Simulation summary

With r2SCAN+rVV10, we obtain for the band of the rock of CH3 bonded to C (mixed with the Hf-N stretch of N bonded to two C and Hf; the 4th highest in wavenumber of 4 such; one mode per cell) at the reacting site after the step O-H* + Hf(NEtMe)4 → O-Hf(NEtMe)3* + HNEtMe on amorphous SiO2 surface with 4.1 OH groups per nm² (in-plane cell area of 1.5 nm²) (remark: such values missed their lab check in r2SCAN+rVV10; one small patch, and a learned potential made the glass; the product may have lower forms) a ν̃_harm of 414 1/cm and a harmonic frequency ω of the deuterated analog (D for H) of 365 1/cm.

With r²SCAN, we obtain for the N–H complex (N_i–H_i) in Si (charge 0, C1 symmetry, local vibrational mode: the 4th highest of 4) (remark: the structure may be metastable in r2SCAN) a ν_harm of 644 1/cm and a localised-mode wavenumber in the harmonic approximation for ¹⁵N rather than ¹⁴N on the defect's N site of 638 1/cm.